Computed values

Crystal; System; Functional; Remark; Result
reaction CH* → C* + H* on Si-terminated HfSi(210) (axes b < c < a); -; rev-vdW-DF2; this method missed its lab check; activation barrier from the adsorbed reactant 1.69 eV
MoO* dissociation into Mo* and O* on the Si-terminated (101̄1) surface of hexagonal MoSi₂; -; r2SCAN+rVV10//rev-vdW-DF2; "the same calculation in rev-vdW-DF2 missed its lab check; the saddle has no imaginary mode on a rigid slab; the barrier may be far too high, as the path may not begin at the reactant's lowest pose"; activation barrier from the adsorbed reactant 0.95 eV
loss of one H atom from adsorbed CH₃C(C)CHC(C)CH₂ to the Ru(0001) surface, leaving CH₃C(C)CHC(C)CH* and H*; -; r2SCAN+rVV10//rev-vdW-DF2; the same calculation in rev-vdW-DF2 missed its lab check; activation barrier from the adsorbed reactant 0.77 eV
reaction cyclo[CCCHCHCH]* → CCHCHCHC* on Mo(110) precovered with 10.7 O per nm²; surface cell area 1.12 nm²; RPBE//rev-vdW-DF2; "the layer has a lower arrangement that the search missed; the barrier may be far too high, as the path may not begin at the reactant's lowest pose; the layer rearranges into a higher form than its reference, and a lower one may exist"; "activation barrier from the adsorbed reactant 1.25 eV; energy of the transition state less that on the clean surface, both relative to the gas 1.30 eV"
SiClCH₃* → CH₃* + SiCl* on Cu(111); -; optB88-vdW//rev-vdW-DF2; the same calculation in rev-vdW-DF2 missed its lab check; activation barrier from the adsorbed reactant 1.26 eV
reaction Al(CH3CH(CH2)CH3)2(EtCp)* → Al(CH3CH(CH2)CH3)(EtCp)* + CH3CH(CH2)CH3* on Al/Ir-terminated IrAl(110); -; optB88-vdW//rev-vdW-DF2; "the same calculation in rev-vdW-DF2 missed its lab check; only an estimate, as no saddle converged"; "activation barrier from the adsorbed reactant 0.56 eV; energy of the transition state relative to the gas-phase reactant -2.55 eV"
the reaction (Cp)* → cyclo[CCHCHCHCH]* + H* on Co/Si-terminated CoSi2(110); -; r2SCAN+rVV10//rev-vdW-DF2; the same calculation in rev-vdW-DF2 missed its lab check; activation barrier from the adsorbed reactant 1.17 eV
Ta(NH)F₄* → Ta(HF)NF₃* on the N-terminated ε-TaN(101̄1) surface; -; r2SCAN+rVV10//rev-vdW-DF2; the same calculation in rev-vdW-DF2 missed its lab check; activation barrier from the adsorbed reactant 1.82 eV
splitting of an AlCl adsorbate into aluminum and chlorine adatoms on the RuAl(100) face terminated by its aluminum layer; -; r2SCAN+rVV10//rev-vdW-DF2; the same calculation in rev-vdW-DF2 missed its lab check; "activation barrier from the adsorbed reactant 0.33 eV; energy of the transition state relative to the gas-phase reactant -1.24 eV"
splitting of surface-bound ScCl₃ into surface-bound ScCl₂ and Cl on the Al/Sc-terminated (111) face of Al₃Sc already carrying 16.4 adsorbed aluminum atoms per square nanometer; surface cell area 1.16 nm²; rev-vdW-DF2; "this method missed its lab check on clean surfaces' barriers; the surface itself rearranges; the barrier may be too high, as the path starts above the reactants' lowest state; the layer rearranges into a lower form than its reference"; activation barrier from the adsorbed reactant 1.08 eV
the reaction CH3C(CH3)NCCHN* → CH3C(CH2)NCCHN* + H* on Al/Co-terminated CoAl(110); -; rev-vdW-DF2; this method missed its lab check; activation barrier from the adsorbed reactant 0.87 eV
dissociation of adsorbed Ti(NH₂)F₄ into adsorbed Ti(NH₂)F₃ and F on the N/Ti-terminated TiN(100) surface; -; r2SCAN+rVV10//rev-vdW-DF2; the same calculation in rev-vdW-DF2 missed its lab check; activation barrier from the adsorbed reactant 1.47 eV
loss of one N atom from adsorbed HCN to the Ni(111) surface, leaving CH* and N*; -; r2SCAN+rVV10//rev-vdW-DF2; the same calculation in rev-vdW-DF2 missed its lab check; "activation barrier from the adsorbed reactant 1.43 eV; energy of the transition state relative to the gas-phase reactant -0.49 eV"
NH₃* → NH₂* + H* on Ir(111) already carrying 7.8 × 10¹⁴ NH/cm²; surface cell area 1.03 nm²; r2SCAN+rVV10//rev-vdW-DF2; the same calculation in rev-vdW-DF2 missed its lab check on clean surfaces' barriers; "activation barrier from the adsorbed reactant 1.21 eV; reverse activation barrier from the separately adsorbed products 0.95 eV; energy of the transition state relative to the gas-phase reactant 0.34 eV; energy of the transition state less that on the clean surface, both relative to the gas 0.41 eV"
the reaction CH3CCH2* → CH3CCH* + H* on Al-terminated θ-CuAl2(001); -; r2SCAN+rVV10//rev-vdW-DF2; the same calculation in rev-vdW-DF2 missed its lab check; activation barrier from the adsorbed reactant 1.22 eV
the reaction N2* → 2 N* on Rh(111) precovered with 7.0 Cl per nm²; 1.01 nm² cell; rev-vdW-DF2; "this method missed its lab check on clean surfaces' barriers; the layer rearranges into a higher form than its reference, and a lower one may exist"; "activation barrier from the adsorbed reactant 3.22 eV; reverse activation barrier from the separately adsorbed products 2.13 eV; energy of the transition state relative to the gas-phase reactant 3.11 eV"
scission of SiHCl₂* into SiCl₂* and H* on Si-terminated MnP-type RhSi(011) (cell axes ordered b < a < c); -; r2SCAN+rVV10//rev-vdW-DF2; the same calculation in rev-vdW-DF2 missed its lab check; activation barrier from the adsorbed reactant 0.39 eV
transfer of one iodine atom from adsorbed Mo(NH)I₂ to the Mo/N-terminated β-Mo₂N(001) surface to leave adsorbed Mo(NH)I; -; rev-vdW-DF2; "this method missed its lab check; the program warned about an electronic state"; activation barrier from the adsorbed reactant 0.04 eV
reaction Ni(tmeda)* → Ni* + tmeda* on Ni/Si-terminated NiSi(111); tmeda: tetramethylethylenediamine; RPBE//rev-vdW-DF2; -; activation barrier from the adsorbed reactant 0.77 eV
formation of AlCl* and N(CH₃)₂* from Al(N(CH₃)₂)Cl* on the Al-terminated (110) facet of γ-phase TiAl; -; optB88-vdW//rev-vdW-DF2; the same calculation in rev-vdW-DF2 missed its lab check; activation barrier from the adsorbed reactant 0.90 eV
the reaction CHNH2* → CHNH* + H* on Al-terminated Al3Ta(110); -; RPBE//rev-vdW-DF2; -; activation barrier from the adsorbed reactant 1.45 eV
TiSi₂(131) surface step H₂O(ad) → OH(ad) + H(ad) (Strukturbericht C54, Si/Ti-terminated, cell edges a < b < c); -; rev-vdW-DF2; this method missed its lab check; "activation barrier from the adsorbed reactant 0.48 eV; energy of the transition state relative to the gas-phase reactant -0.64 eV"
the reaction CHCHCHCHC* → CHCHCHC* + CH* on Al/Ni-terminated NiAl(110); -; optB88-vdW//rev-vdW-DF2; the same calculation in rev-vdW-DF2 missed its lab check; activation barrier from the adsorbed reactant 1.56 eV
reaction W((CH3)3CN)2(N(CH3)2)2* → W(CH3C(CH2)(CH3)N)((CH3)3CN)(N(CH3)2)2* + H* on Si-terminated tetragonal WSi2(112); -; r2SCAN+rVV10//rev-vdW-DF2; the same calculation in rev-vdW-DF2 missed its lab check; "activation barrier from the adsorbed reactant 1.60 eV; energy of the transition state relative to the gas-phase reactant -1.62 eV"
the reaction cyclo[CH(SiCl3)CHCHCHCH]* → (Cp)* + SiCl3* on Co/Si-terminated CoSi(100); -; RPBE//rev-vdW-DF2; -; "activation barrier from the adsorbed reactant 1.50 eV; energy of the transition state relative to the gas-phase reactant 1.48 eV"
decomposition of surface-bound CH₃CHCHC to CH₂CHCHC* and H* on Ru/Si-terminated CsCl-type RuSi (110); -; RPBE//rev-vdW-DF2; -; activation barrier from the adsorbed reactant 1.04 eV
SiI₃CH₃* → SiI₂CH₃* + I* on the Si-terminated Mo₃Si(110) surface; -; r2SCAN+rVV10//rev-vdW-DF2; the same calculation in rev-vdW-DF2 missed its lab check; "activation barrier from the adsorbed reactant 0.14 eV; energy of the transition state relative to the gas-phase reactant -1.95 eV"
surface reaction Ir(CO)_ad → Ir_ad + CO_ad on IrSi(011) (Si-terminated, b < a < c axis convention); -; RPBE//rev-vdW-DF2; -; activation barrier from the adsorbed reactant 1.63 eV